Crystal & Symmetry & Case & Theory & Remark & Result \\
\hline
ZnGaAlS$_4$ & I-4 & at 0.5 gigapascals & PBEsol & without LO-TO splitting & highest phonon wavenumber at q = 0 (without LO–TO splitting) 450 cm⁻¹ \\
GeS$_2$ (germanium(IV) sulfide) & P2$_1$/c & - & PBEsol & - & electron effective mass m* 1.72 m0 \\